Simulation summary

- unpassivated, adsorbate-free p(2x2) Si(100) with asymmetric surface dimers, reaction PCl3 → PCl2* + Cl*, A = 1.18 nm² per cell: r²SCAN+rVV10 (remark: not checked against measurements) final-state energy with products adsorbed, relative to reactants at infinite separation -3.23 eV